Computed values

Formula, Space group, Case, Method, Remark, Result
barium rhodium antimonide (Ba6RhSb2), "P31m, no. 157", "neutral H interstitial (H_i), 27-atom host supercell", rev-vdW-DF2, -, density of states within about 0.4 eV of the Fermi energy 0.792 states/eV per atom
intermetallic Sc3Ir2Ni, "P-3m1, no. 164", "Pd substituting for Ir (PdIr) (site 2 of 3), substituted fraction x = 1/12", DFT-r2SCAN, -, substitution energy 0.32 eV
zirconium telluride (Zr5Te6), "P-3m1, no. 164", "Pb substituting for Zr (PbZr) (site 4 of 4), substituted fraction x = 1/15", DFT-PBEsol, -, density of states within about 0.4 eV of the Fermi energy 0.596 states/eV per atom
Sn2GeS2Se4, -, nanosheet, DFT-PBEsol, -, orientationally averaged effective hole mass (harmonic average) 0.393 m_0
intermetallic Ni2Au3CuSn6, "P-31m, no. 162", -, DFT-HSE06, doubtful: it includes the strain energy of another functional's geometry, E_form -0.19 eV/atom
intermetallic CoNi2Cu, "I4/mmm, no. 139", "(100) face, slab thickness = 3.5 Å", WC, -, calculated band gap 0.00 eV
NaCdAs, Pnma, "(001) surface, 16.0 Å film", PET-MAD-S 1.6 (machine-learned potential), -, surface energy per unit area 0.54 J/m2
intermetallic Ni2Pd4AgBi, "P4/mmm, no. 123", -, PET-OMat-S (machine-learned potential), -, C44 54.69 GPa; highest zone-center phonon frequency of the computed cell 197.8 cm-1; mixing enthalpy with respect to P4/mmm Pd6AgBi and P4/mmm Ni6AgBi 22.90 meV per atom; Voigt-Reuss-Hill Poisson ratio ν_VRH 0.370; longitudinal wave speed c_L in a polycrystal 4.094 km/s; polycrystalline shear wave velocity 1.859 km/s
Rh4Ni3Ge, I4/mmm, "(100) surface, 5.7 Å film", DFT-HSE06, -, magnetization M 0.82 μB/atom
Ti2Nb4CN5, "P1, no. 1", -, DFT-HSE06, -, density of states within about 0.4 eV of the Fermi energy 0.340 states/eV per atom
intermetallic CaCuBi, "Pnma, no. 62", "(010) face, slab thickness = 11.5 Å", DFT-HSE06, -, calculated minimum direct band gap 0.314 eV
perovskite lutetium manganite, -, "Pb substituting for Mn (PbMn), 25% Pb substitution", PBEsol+DMFT, -, largest screened d-shell local moment in the paramagnetic phase 3.899 Bohr magnetons; largest instantaneous d-shell magnetic moment 3.989 Bohr magnetons
Ba2PbCaSe3S, "P1, no. 1", -, PET-MAD-S 1.6 (machine-learned potential), -, cell volume per atom 31.1 A^3/atom
intermetallic Ti4Cu5Ag7, "P-43m, no. 215", -, EAM (force field), -, cell volume per atom 16.2 A^3/atom
cesium magnesium arsenide (CsMg4As3), "P4/mmm, no. 123", "Ge substituting for As (GeAs) (8-fold site), substituted fraction x = 1/12", DFT (LDA), doubtful: it includes the strain energy of another functional's geometry, substitution energy 1.67 eV
scandium cobalt bromide (Sc7CoBr12), "R-3, no. 148", "Se substituting for Br (SeBr) (site 1 of 2), 8.33% Se substitution", r2SCAN+rVV10, -, total magnetization of the cell 1 Bohr magnetons; maximum atom-resolved spin moment 0.271 Bohr magnetons